{"compound": "tetragonal AgAuMg2", "space_group": "No. 123", "method": "r²SCAN+D4", "density of states within about 0.4 eV of the Fermi level [states/eV per atom]": 0.271}